DFT results

initially bare TiN(100), then modified (N replaced by 3 Cl: 2.8 per nm²), recoil ejection of Ti from the surface, kick along the outward normal to the Ti atom, which has 1 Ti-N and 4 Ti-Cl bonds to the surface and lies 0.48 Å below the highest atom, 0.71 nm² cell at 0 K by r²SCAN+rVV10 on r²SCAN geometries (remark: not checked against measurements; the free atom's calculated spin isn't the real one's) → frozen-geometry removal energy E_rem of neutral Ti 10.07 eV
rearranged form of bare monoclinic HfO2(001), then modified (O replaced by S: 2.8 per nm²), recoil ejection of S from the surface, kick along the outward normal to the S atom, which has 2 S-Hf bonds to the surface and is outermost, 1.06 nm² cell at 0 K by HSE06 on r²SCAN geometries (remark: not checked against measurements) → frozen-geometry removal energy E_rem of neutral S 7.74 eV
bare amorphous InGaZnO4 plus 6.0 HCl/nm², recoil ejection of GaCl from the surface, kick along the outward normal to the group GaCl as a whole with ligands that it shared with its neighbours, which has 4 Ga-O and 1 Cl-Zn bonds to the surface and whose Ga lies 3.52 Å below the highest atom, 1.16 nm² cell at 0 K by RPBE on r²SCAN geometries (remark: not checked against measurements; a learned potential made the glass) → ΔE for removal of neutral GaCl to infinity (all atoms frozen) 7.40 eV
bare Ge(111), with adatoms and rest atoms (2×2), recoil ejection of Ge from the surface, kick along the outward normal to the outermost Ge, 4 Ge-Ge bonds to the surface, 1.66 nm² cell at 0 K by r²SCAN+rVV10 on r²SCAN geometries (remark: the same calculation in r2SCAN missed its lab check on differences between elements' cohesive energies) → frozen-geometry removal energy E_rem of neutral Ge 5.07 eV